formula  system  theory  work function [eV]
tin antimonide  slab cut parallel to the (100) plane, t ≈ 15 Å, outermost Sn atoms replaced with Pb  DFT-PBE  3.99